| compound | symmetry | method | μ_0H_a (self-consistent PBE) [T] | hardness parameter √(K/(μ_0M_s²)) in self-consistent PBE | energy-product limit (SCF, GGA-PBE) [kJ/m³] | PBE magnetic polarization μ_0M [T] |
|---|---|---|---|---|---|---|
| Ta-Mn-Fe compound Ta$_3$MnFe$_2$ | P4/mmm | DFT-PBE | 24.0 | 7.08 | 11 | 0.24 |